At the DFT-r2SCAN level, La2Ni2Sn (space group Immm) shows a computed electronic band gap of 0.00 eV.
At the DFT-r2SCAN level, tetragonal Nb2FeH2 (space group I4/mmm, No. 139) shows a v_F (rms) of 3.43 10⁵ m/s.
According to DFT-r2SCAN, Na5Li4Ca3O4 (space group P-3m1) has a net magnetization of 0.00 μ_B/atom.
At the DFT-r2SCAN level, monoclinic Ca(BF4)F (space group C2/c, No. 15) shows an ε_inf of 1.81.